Simulation summary

Crystal; Space group; Functional; Energy of formation [eV/atom]
AuBa₂Li; P6₃/mmc, No. 194; r²SCAN; -0.42
BLiMgS₃; P6₃22, No. 182; r²SCAN; -1.14
Ge₂H₆Mg₆Rh; P3̄m1, No. 164; r²SCAN; -0.30
C₇Ge₂Nb₆Zr₃; R3̄m, No. 166; r²SCAN; -0.75